Simulation summary

| Crystal | Space group | Method | Electron density of states mass [m_e] | Effective density of conduction states at 300 K [per cm³] | Distance to the next conduction band [eV] | Hole mass [m_e] | Hole density of states mass [m_e] | Effective density of valence states at 300 K [per cm³] |
|---|---|---|---|---|---|---|---|---|
| C10H13N5O4 | P2_1 | r2SCAN+rVV10 | 16 | 1.7e+21 | 0.00 | 17 | 14 | 1.4e+21 |